DFT results

With r²SCAN+rVV10+SOC, we obtain for the neutral point defect Y_i in Y5Sc3 in No. 99 (32-atom cell) an electronic density of states near the Fermi level (within about 0.4 eV) of 1.556 states/eV per atom.
Calculations on the (100) surface plane of CsRbPdSe2 in No. 44 (15.3 Å film) with TASK yield an IP of 2.06 eV.